First-principles data

| formula | symmetry | method | result |
|---|---|---|---|
| Al₉Sc₂Ti | #123 | DFT (r2SCAN) | ρλ product along the least favorable axis 17.5 ×10⁻¹⁶ Ω m² |
| Sc2Pd4GeSi | Amm2 | DFT (r2SCAN) | ρλ product along the least favorable axis 31.7 ×10⁻¹⁶ Ω m² |
| Cu₄SrZn₈ | #139 | DFT (r2SCAN) | ρλ product along the least favorable axis 13.2 ×10⁻¹⁶ Ω m² |
| CeNdN2 | R-3m | DFT (r2SCAN) | ρλ product along the least favorable axis 39.7 ×10⁻¹⁶ Ω m² |
| AgBr₅HgRb | #15 | r2SCAN+rVV10 | ρλ product along the least favorable axis 483 ×10⁻¹⁶ Ω m² |
| AuPtSn₂Sr | #129 | DFT (r2SCAN) | ρλ product along the least favorable axis 25.4 ×10⁻¹⁶ Ω m² |
| MnPd₆Y | #123 | DFT (r2SCAN) | ρλ product along the least favorable axis 18.8 ×10⁻¹⁶ Ω m² |
| CuHf₂Pd | #123 | DFT (r2SCAN) | ρλ product along the least favorable axis 10.1 ×10⁻¹⁶ Ω m² |
| Hf₂Rh₂Zr₃ | #12 | DFT (r2SCAN) | ρλ product along the least favorable axis 18.2 ×10⁻¹⁶ Ω m² |
| Hf₅ScSi₄ | #83 | DFT (r2SCAN) | ρλ product along the least favorable axis 26.6 ×10⁻¹⁶ Ω m²; transport spin polarization 18 % |
| Sr3Rh3Ga8 | Immm | DFT (r2SCAN) | ρλ product along the least favorable axis 28.5 ×10⁻¹⁶ Ω m² |
| La3Ga4Si2 | C2/m | DFT (r2SCAN) | ρλ product along the least favorable axis 37.3 ×10⁻¹⁶ Ω m² |
| BaLaRh | #166 | r2SCAN+rVV10 | ρλ product along the least favorable axis 46.0 ×10⁻¹⁶ Ω m² |
| AgIn₃La₂Zn₄ | #115 | DFT (r2SCAN) | ρλ product along the least favorable axis 23.5 ×10⁻¹⁶ Ω m² |
| Cu₂La₃Zn₉ | #71 | DFT (r2SCAN) | ρλ product along the least favorable axis 26.7 ×10⁻¹⁶ Ω m² |
| FeIn₅La | #123 | DFT (r2SCAN) | ρλ product along the least favorable axis 31.1 ×10⁻¹⁶ Ω m² |